| crystal | symmetry | system | method | remark | result |
|---|---|---|---|---|---|
| short-circuited NiSi₂/o-ZrO₂/NiSi₂ heterostructure (polar Pca2_1 phase, Ni-terminated electrodes, all layers (001)-oriented) | - | 8 cation planes thick, fluorite-type NiSi2 strained to fit the film, abrupt single-domain model, polarization counted from cubic fluorite | r2SCAN+rVV10 | not checked against measurements; the electrode is strained by up to 5.8% | E⊥ in the film (normal to the film plane, negative if opposing P) 3.2 MV/cm |
| zinc-blende SiGe | F-43m | P on Ge's site next to Sb on Si's site, an ordered alloy, charge +1, spin 1/2, about C3v symmetry, nucleus: Ge with 4 Si at 2.39 to 2.40 Å, 8.19 Å from the atom with the most spin, mean of 3 alike | HSE06 hybrid DFT | - | integrated spin magnetization in the atom's Voronoi volume 0.014 electrons; local s-channel spin population (PAW-sphere projection) 0.003 electrons; p-projected spin magnetization within the atom's PAW sphere 0.005 electrons |
| gaseous Al(vinyl)3 | - | name: trivinylaluminium | G0W0@ωB97X-D3(BJ)//ωB97X-D3(BJ) | - | IE of occupied level 1, numbered from the top with degenerate levels merged 10.1 eV |
| Si₂H₆* on β-Ga₂O₃(010) fluorinated with 2.9 on-top and 8.7 bridging F per nm² | - | coverage 0.73 per nm², intact | r2SCAN+rVV10 | not checked against measurements; the surface is metastable, as it has a lower form; at best metastable, as a reacted form is lower in r2SCAN+rVV10 | adsorbate binding energy Eb (more negative = stronger binding) -0.93 eV |
| reaction between adsorbed Ru(CH₃CH(CH₂)CH₃)Cl(CO)₃ and adsorbed atomic hydrogen giving adsorbed RuCl(CO)₃ and CH₃CH(CH₃)CH₃ on the (110) surface of RuAl terminated by aluminum and ruthenium | - | - | harmonic transition-state theory on RPBE//rev-vdW-DF2 | a ligand is bound by another atom than usual; a much lower path may exist | log10 of the site-normalized forward rate constant in s⁻¹ at unit coverages, 200 °C -2.3; log10 of the site-normalized forward rate constant in s⁻¹ at unit coverages, 300 °C 0.6; log10 of the site-normalized forward rate constant in s⁻¹ at unit coverages, 400 °C 2.7 |
| HfO2 | Pca21 | C on O's site next to Ta on Hf's site, charge 0, spin 1/2, on the O site with 3 Hf at a mean 2.10 Å, about C1 symmetry, nucleus: O with 4 Hf at 2.13 to 2.25 Å, 2.83 Å from the atom with the most spin | HSE06 hybrid DFT | this charge is never the stable one; the electron may be partly the host's own | ¹⁷O A-tensor eigenvalue of smallest magnitude -7.41 MHz; ¹⁷O HFC principal value Aii (second largest in magnitude) -7.48 MHz; ¹⁷O principal hyperfine coupling constant (largest in magnitude) -17.9 MHz; core correction A1c to the ¹⁷O Fermi-contact hyperfine coupling 2.58 MHz |
| C | Fd-3m | interstitial B at the 90° Shockley partial, Burgers vector 1/6⟨112⟩, line along ⟨110⟩, glide plane (111), core structure: glide set, with the double-period reconstruction, one defect per 10.1 Å of line | HSE06 on r2SCAN geometries | not checked against measurements | ε(0/-1) − E_VBM in the bulk 2.49 eV; ε(-1/-2) − E_VBM in the bulk 5.09 eV |
| SiCl₃F* → SiCl₃* + F* on Si/Ti-terminated Ti₅Si₃(0001) | - | - | rev-vdW-DF2 | the program warned about an electronic state; the barrier may be too low, as DFT didn't follow the whole path | stretched F-Si bond length in the TS geometry (bond breaking) 2.31 Å; imaginary frequency of the transition state (magnitude, rigid slab) 85 cm^-1; transition-state net Bader charge of the adsorbate -1.32 e; ZPE correction to Ea,fwd -0.02 eV |
| Si-I | - | substitutional Ta dopant (Ta_{Si}), charge -1, 2 unpaired electrons | PBEsol (partly with r2SCAN force constants) + T-matrix | not checked against measurements; leaves out scattering by the defect's spin or reorientation; from a small supercell, whose images affect the defect strongly | first (lowest) phonon-scattering resonance frequency, from phase shifts, whether sharp or broad 1.7 THz |
| α-cristobalite SiO2(101) with 4.9 single silanols per nm² | - | reaction O-GaMe2* + N2O → O-GaMe(OMe)* + N2 (oxidant's insertion; following O-H* + GaMe3 → O-GaMe2* + CH4; the grafted Ga is bonded to one O and one OH of the surface), 1.63 nm² cell | r2SCAN+rVV10 | - | Hirshfeld charge on the reacting C atom in the transition state -0.16 e; Hirshfeld charge on the reacting N atom in the transition state 0.12 e; Hirshfeld charge on the reacting O atom in the transition state -0.15 e; top of the slab's occupied states referenced to vacuum after the step once any gaseous product has left -6.71 eV; slab LUMO energy relative to vacuum after the reaction step (any gaseous product removed) -1.38 eV |
| polar orthorhombic (Pca21) Hf₀.₅Zr₀.₅O₂ with Ge on 3.12% of the cation sites and Ce on 3.12% of the cation sites | - | stress-free, one quasi-random Hf15Zr15GeCeO64 cell, uniform polarization reversal through the tetragonal structure | DFT-LDA | the same calculation in r2SCAN+rVV10 missed its lab check; real films switch at far lower fields | theoretical intrinsic coercivity from the steepest slope of the polarization-reversal path, forward 11.6 MV/cm; homogeneous-switching coercive field from the path's steepest slope, backward 10.1 MV/cm |
| wurtzite AlN | P63mc | Sc on Al's site next to Si on Al's site, charge +1, atom: Si with 4 N at 1.75 to 1.78 Å, part of the defect | PBEsol ΔSCF on r2SCAN geometries | such values missed their lab check; the frozen core may make Si's shifts 10 to 20% too large | Si 2p core-level shift with respect to Si_Al in the +1 charge state -0.12 eV |